At the rev-vdW-DF2//r2SCAN+rVV10 level, the reaction NH2* + MeOH → OMe* + NH3 (surface group's replacement) on GaN(10-10), with one NH2 on each top Ga and one H on each top N (0.99 nm² cell) (remark: not checked against measurements) shows an E_ads before reaction (negative = bound) of -0.61 eV, a ΔE_rxn (separated reactants → separated products) of -0.44 eV, a ΔE_rxn from separated reactants to products still adsorbed on the surface of -0.62 eV and a gaseous product desorption energy of 0.18 eV. At the LDA + Kubo-Greenwood on PBEsol geometries level, random substitution of silicon by zinc in nickel monosilicide (Pnma) (c = 3.1/100 per lattice site, or 6% relative to Si sites only, static ions, directional average) (remark: over 15% unsure, as the sampled cells differ; the extrapolation to zero broadening is over 20% unsure) shows a ρ_0 of 12.2 μΩ-cm and a residual resistivity per unit defect concentration of 3.9 μΩ cm per % of sites. At the DD-RSH-CAM level, Gd on Ti's site in cubic SrTiO3 (Pm-3m) (remark: this method missed its lab check; 4f levels left out) shows a (+1/-1) thermodynamic transition level above the valence band edge of 1.19 eV and a (+1/-1) thermodynamic transition level below the conduction band edge of 3.08 eV. According to HISS, interstitial H in amorphous In-W oxide (In:W = 14:1) (remark: a learned potential made the glass; not checked against measurements) has a standard deviation over sites of the lowest single-hop barrier for proton transfer to another O, charge +1 of 0.28 eV.